When tetragonal IrRuLaB2 (space group I-4m2) is calculated with LDA (remark: doubtful: it includes the strain energy of another functional's geometry), the energy of formation is -0.54 eV per atom.
When orthorhombic Pt5W (space group Cmmm) is calculated with r2SCAN-L (remark: doubtful: it includes the strain energy of another functional's geometry), the energy of formation is -0.17 eV per atom.